We ran rev-vdW-DF2 on 3R-WS₂ and found that its relative energy vs. the 2H polytype is 0.060 meV atom⁻¹.